The (100) face of NbNi2Al5 [I4/mmm, tetragonal] (d_slab = 3.9 Å) was studied in DFT (PBEsol), where its DOS near EF (about ±0.2 eV) equals 0.551 states/eV per atom.

Rb2InGaAs2O [Cm, monoclinic] was studied in hybrid DFT (HSE06) (remark: doubtful: it includes the strain energy of another functional's geometry), where its formation energy from the elements equals -0.86 eV atom⁻¹.

Ba2La4As3N2 [I4/mmm] was studied in r2SCAN+SOC, where its DOS near EF (about ±0.4 eV) equals 0.255 states/eV per atom.

Within MACE-MPA-0 (machine-learned potential), Au4Cu [I4/mmm] is found to have a Voigt–Reuss–Hill shear modulus of 23.08 GPa, a VRH-averaged elastic modulus E of 65.45 GPa, a polycrystalline Poisson's ratio ν (Hill average) of 0.418, a speed of sound (longitudinal, polycrystalline) of 3.129 km s⁻¹, a transverse wave speed cT in a polycrystalline solid of 1.175 km s⁻¹ and a Debye characteristic temperature from elastic data of 154.6 K.

A neutral Al-on-Pd antisite in Ba2Pd6AlB [C2/m] (30-atom cell, from the pure elements) was studied in DFT (r2SCAN), where its energy of formation equals 0.36 eV.

Na substituting for Sr in SrPdBi2O6 [R3] (1 in 4) was studied in MVS, where its net magnetic moment of the simulation cell (spin only) equals 0.994 μ_B and its maximum spin magnetic moment on a single atom equals 0.163 μ_B.

Within hybrid DFT (HSE06), a neutral As vacancy (site 3 of 6) in Ga5BAs6 [Cm] (72-atom cell) is found to have a theoretical maximum gap around the Fermi energy of 0.574 eV and a theoretical E_gap (HOMO-LUMO) of 0.000 eV.

Within AM05, the (10-11) face of Fe2Sb3 [R-3c, rhombohedral] (d_slab = 5.2 Å) is found to have a WF of 4.42 eV.